Simulation summary

1. Rh5RuAl6 (space group Cmmm): DFT (LDA) near-Fermi-level density of states (DOS, window half-width ≈ 0.4 eV) 0.174 states/eV per atom
2. Cd6S5Te (space group R3): hybrid DFT (HSE06) calculated energy band gap 1.90 eV
3. Sr2PtAuGa12 (space group I4/mmm), on the lattice of Sr2PtAuAl12: r2SCAN+SOC near-Fermi-level density of states (DOS, window half-width ≈ 0.4 eV) 0.276 states/eV per atom
4. Re5In (space group Cmmm): hybrid DFT (HSE06) (remark: doubtful: it includes the strain energy of another functional's geometry) formation energy from the elements 0.36 eV/atom
5. Sc2CuO4 (space group I4/mmm): hybrid DFT (HSE06) formation energy from the elements -2.60 eV/atom
6. O2ClF (space group Cc): rev-vdW-DF2 (remark: doubtful) effective mass of electrons 4.23 m0
7. YbI2 (space group Pnnm): DFT-PBEsol bulk modulus 21 GPa
8. SiBr4 (space group I-43m): HSE06+D3 calculated energy band gap 5.60 eV